First-principles data

crystal; symmetry; case; theory; remark; result; measured
δ-YH2; -; -; optB88-vdW; -; lowest optical phonon at the zone centre (negative if imaginary) 906.1 cm⁻¹; -
AgAl2Au; Cmmm; -; PET-OMat-S (machine-learned potential); -; lowest optical phonon at the zone centre (negative if imaginary) -81.73 cm⁻¹; -
KBiHfTiO6; F-43m, cubic; -; r²SCAN; -; lowest optical phonon at the zone centre (negative if imaginary) -262.9 cm⁻¹; -
BiSbTe3; -; two-dimensional crystal, +1.6% biaxial strain in its plane; PBEsol; -; lowest optical phonon at the zone centre (negative if imaginary) 42.49 cm⁻¹; -
GaAlPSb; Pmm2, orthorhombic; -; LDA; -; lowest optical phonon at the zone centre (negative if imaginary) 74.44 cm⁻¹; -
LiBiZr2O6; P4/mmm; -; PBE; -; lowest optical phonon at the zone centre (negative if imaginary) -236.9 cm⁻¹; -
WNbMo2; P2/m; -; PBEsol; -; lowest optical phonon at the zone centre (negative if imaginary) 160.3 cm⁻¹; -
orthorhombic SiSe2; -; +1.5% biaxial strain in the (100) plane; LDA; doubtful: it relaxed to a cell whose proportions differ from the given one's by over 8%; lowest optical phonon at the zone centre (negative if imaginary) 58.07 cm⁻¹; -
CrIn2O4; Fd-3m, cubic; -; MACE-MPA-0 (machine-learned potential); not the ground state; lowest optical phonon at the zone centre (negative if imaginary) 71.55 cm⁻¹; -
K2AuInBr6; Fm-3m, cubic; -; PET-OMAD-S (machine-learned potential); -; lowest optical phonon at the zone centre (negative if imaginary) -35.99 cm⁻¹; -
Li2MnCoP2; P-4m2; -; r2SCAN+rVV10; -; lowest optical phonon at the zone centre (negative if imaginary) 243.2 cm⁻¹; -
CdZnSeTe; R3m; -1.6% biaxial strain in the (0001) plane; Stillinger-Weber (force field); -; lowest optical phonon at the zone centre (negative if imaginary) 69.07 cm⁻¹; -
In4Al4P4Sb3As; R3m; +0.5% biaxial strain in the (0001) plane; PET-MAD-S 1.6 (machine-learned potential); -; lowest optical phonon at the zone centre (negative if imaginary) 41.51 cm⁻¹; -
HfSSe; P3m1; +4.5% uniaxial strain along [0001]; PET-OMat-S+D3(BJ) (machine-learned potential); -; lowest optical phonon at the zone centre (negative if imaginary) 95.01 cm⁻¹; -
L10 PtPd; P4/mmm, tetragonal; +1.5% biaxial strain in the (001) plane; PET-OMat-S (machine-learned potential); -; lowest optical phonon at the zone centre (negative if imaginary) 143.1 cm⁻¹; -
Al2Ru; Fm-3m; -; BLYP; -; lowest optical phonon at the zone centre (negative if imaginary) 212.5 cm⁻¹; -
Sb2Te3; -; two-dimensional crystal, -1% biaxial strain in its plane; PBE; -; lowest optical phonon at the zone centre (negative if imaginary) 44.69 cm⁻¹; -
CaCdAsBr; P-6m2, hexagonal; -; MACE-MPA-0 (machine-learned potential); -; lowest optical phonon at the zone centre (negative if imaginary) 26.42 cm⁻¹; -
wurtzite AlAs; -; +1.5% biaxial strain in the (0001) plane; LDA; -; "lowest optical phonon at the zone centre (negative if imaginary) 68.82 cm⁻¹; mean electronic relative permittivity 9.592"; unstrained AlAs (phase not stated): electronic permittivity = 8.16 (printed as refractive index squared)
CsCl-type ScAl; -; -1.2% biaxial strain in the (001) plane; r²SCAN; doubtful: differences from other cells or methods may come from unequal k-meshes, smearings or other settings; lowest optical phonon at the zone centre (negative if imaginary) 295.9 cm⁻¹; -
Pb3C2Ge; P21, monoclinic; -; PET-MAD-S 1.6 (machine-learned potential); -; lowest optical phonon at the zone centre (negative if imaginary) 37.12 cm⁻¹; -
ZnSnSb2; I-42d; at 4 GPa; PBEsol; -; lowest optical phonon at the zone centre (negative if imaginary) 26.79 cm⁻¹; -
MgCdSn2P4; I-4, tetragonal; -; PET-OMat-S (machine-learned potential); -; lowest optical phonon at the zone centre (negative if imaginary) 70.82 cm⁻¹; -
Zn3SiTe; Pmmm; -; PET-MAD-S 1.6 (machine-learned potential); doubtful: it relaxed to a cell whose proportions differ from the given one's by over 8%; lowest optical phonon at the zone centre (negative if imaginary) -119.7 cm⁻¹; -
pyrochlore La2Ti2O7; -; +2% biaxial strain in the (001) plane; MACE-MPA-0 (machine-learned potential); -; lowest optical phonon at the zone centre (negative if imaginary) -206.8 cm⁻¹; -
β-SnSe; -; -; r2SCAN+rVV10; -; lowest optical phonon at the zone centre (negative if imaginary) -63.14 cm⁻¹; -
Sn2ZnTe3; P-3m1; -; PET-MAD-S 1.6 (machine-learned potential); -; lowest optical phonon at the zone centre (negative if imaginary) -52.18 cm⁻¹; -
Sn2TiSiO8; I-4m2; -; PBEsol; -; lowest optical phonon at the zone centre (negative if imaginary) 73.76 cm⁻¹; -
Ru2NiCu3; P-3m1, trigonal; -; MACE-MPA-0 (machine-learned potential); -; lowest optical phonon at the zone centre (negative if imaginary) 63.10 cm⁻¹; -
WVN2; P4/mmm; -; PBEsol; doubtful; lowest optical phonon at the zone centre (negative if imaginary) -320.8 cm⁻¹; -
PbSnSTe; Pmm2; -; PBEsol; -; lowest optical phonon at the zone centre (negative if imaginary) -115.3 cm⁻¹; -
HfTiS4; P2/m; -; CHGNet 0.3.0+D3(BJ) (machine-learned potential); -; lowest optical phonon at the zone centre (negative if imaginary) 58.51 cm⁻¹; -